Computed values

4H-SiC, Cl-vacancy pair (Cl(C)–Vac(Si)), hk configuration, C(h) and Si(k) sites, total magnetic moment 2 μ_B for q = +1 and 1 μ_B for q = 0 | DD-r²SCAN (remark: the spin is unsure; such values missed their lab check) | emission width at 0 K (electron capture at charge +1): 0.34 eV | emission width at 0 K (hole capture at charge 0): 0.36 eV
Si, Pt-Sb pair (Pt(Si)–Sb(Si)), total spin moment of 0 μB in the +1 charge state and 1 μB in the 0 charge state | DFT (r2SCAN) (remark: such values missed their lab check) | emission width at 0 K (hole capture at charge 0): 0.10 eV
CdTe, Ta substituting for Cd, total spin moment of 1 μB in the +2 charge state and 2 μB in the +1 charge state | HISS (remark: such values missed their lab check) | emission width at 0 K (electron capture at charge +2): 0.16 eV
zinc-blende GaAs [F-43m], Fe on Ga's site, net spin 5 μB at charge 0 and 4 μB at charge -1 | DD-r²SCAN (remark: such values missed their lab check) | emission width at 0 K (electron capture at charge 0): 0.10 eV | emission width at 0 K (hole capture at charge -1): 0.10 eV